ZrTa2Al4 [I4/mmm] / r²SCAN / root mean square Fermi speed: 0.39 ×10⁶ m/s / states of both spins at Fermi level: 0.20 per eV per atom / electron phonon coupling lambda: 0.17 / transport electron phonon coupling: 0.17 / phonon energy below which half of the transport coupling lies: 16 meV / phonon energy below which half of the resistivity at 77 K lies: 14 meV
cubic Laves phase Pt<sub>2</sub>Ca / PBEsol with spin–orbit coupling / root mean square Fermi speed: 0.39 ×10⁶ m/s / coupling weighted logarithmic mean phonon energy: 12 meV / coupling weighted root mean square phonon energy: 13 meV / lambda times mean square phonon energy: 85 meV² / phonon energy below which half of lambda lies: 12 meV / highest phonon energy: 28 meV